Computed values

r²SCAN gives a Ga atom (bonded to 4 O at 1.78 to 1.87 Å) (the lower in coupling of 2 such) in amorphous In-Ga-Zn oxide (In:Ga:Zn = 1:4:1) (defect-free, quenched sample 5) (remark: such values missed their lab check; a learned potential made the glass) a ⁷¹Ga quadrupolar coupling constant C_Q of -21.1 MHz and a η (EFG) of 0.59. GGA-PBEsol gives the band of the antisymmetric deformation of CH3 bonded to C (4 modes per cell) at the reacting site after the step AlMe2(OiPr) → AlMe(OiPr)* + Me* on bare Mo(110) surface (1.1 nm² surface cell) (remark: not checked against measurements; the product may have lower forms) an infrared band strength per cell for out-of-plane polarisation of 5.8 km/mol. ωB97M-V/SMD//B3LYP-D4 with 12 explicit outer waters and a learned potential's vibrations predicts that the aqueous conversion of [Fe(H3SiO4)(OH)(H2O)4] (octahedral, quintet, ligand bound by 1 O, protonated at O ×3) to [Fe(H3SiO4)(OH)(H2O)3] (trigonal bipyramidal, quintet, ligand bound by 1 O, protonated at O ×3) (balanced by liquid water; ligand, in any protonation state: silicate) (remark: not checked against measurements; unsure by about 10 kJ/mol) has a standard Gibbs free energy change at 25 °C of 14.0 kJ mol⁻¹. r²SCAN predicts that an O atom (bonded to 1 In and 2 Ga; 3.09 Å from the defect) at an O vacancy holding one H (charge +1; as H on metal; the missing O was bonded to 2 In, 1 Ga and 1 Zn; nearest metals Ga at 1.9 Å, Zn at 2.1 Å, In at 2.3 Å, In at 2.7 Å and In at 3.2 Å) in non-crystalline In–Ga–Zn oxide with [In]:[Ga]:[Zn] = 3:2:1 (remark: such values missed their lab check; a learned potential made the glass) has an oxygen-17 quadrupolar coupling C_Q of 5.94 MHz and a η (EFG) of 0.57. optB88-vdW//rev-vdW-DF2 predicts that the reaction MoOI2* → MoOI* + I* on Si-terminated Mo5Si3(110) (remark: the same calculation in rev-vdW-DF2 missed its lab check; the barrier may be too low, as DFT didn't follow the whole path) has an energy barrier for the surface reaction from the adsorbed initial state of 0.97 eV. PBEsol on r2SCAN geometries gives one impact of a neutral 50 eV Ar atom on α-cristobalite SiO2(101) with 2.4 OSiMe3 and 2.4 OH per nm² (incident along the normal, on a line that passes 1.79 Å from H 0.4 Å above the top and 1.19 Å from H 0.1 Å below the top, slab at 0 K, at the moment of the greatest force on the projectile) (remark: not checked against measurements; one trajectory, not a mean) a potential energy change ΔE$_{pot}$ from the resting slab and far-off projectile of 23.47 eV. r2SCAN-D4//ωB97X-D3(BJ) gives the gas-phase dissociative electron attachment e⁻ + PH(NEt2)2 → PH(NEt2)⁻ + NEt2 (remark: not checked against measurements) a thermochemical onset at 0 K of 1.80 eV. RPBE gives CeO2 (Fm-3m) (fluorite-type structure, in shear on (001) along [100], other stresses relaxed) a shear force per unit deformed area at 21% shear strain of 7.92 GPa and a shear force per unit deformed area at 24.5% shear strain of 8.93 GPa.